DFT results

CsRb2MnO4 [No. 82] by HISS -> volume per atom 23.1 Å³ per atom
MgSc2HfO6 [No. 148] by r²SCAN -> lowest optical phonon frequency at Γ (imaginary shown as negative) 133.9 cm-1